Simulation summary

Formula  Case  Theory  Remark  Result
an isolated pair of neutral Si and Os atoms  lowest electronic state found, spin-unrestricted  scalar-relativistic r2SCAN  -  N↑ − N↓ at 0.6 Å separation 2; N↑ − N↓ at 0.7 Å separation 2; N↑ − N↓ at 0.8 Å separation 2; N↑ − N↓ at 0.9 Å separation 0.00; N↑ − N↓ at 1 Å separation 0.00; N↑ − N↓ at 1.1 Å separation 0.00
H interstitial in amorphous InGaZnO₄  charge 0, with H bonded to Zn at 1.70 Å, Zn at 1.73 Å, and 2.63 Å from the nearest O  DFT-r2SCAN  a learned potential made the glass  H Bader charge -0.30 e